At the HSE06 level, a neutral Pd vacancy (13-fold site) in Pd4Sn [Fdd2] (30-atom cell, Pd-rich) (remark: doubtful: it includes the strain energy of another functional's geometry) shows a formation energy of 1.2 eV.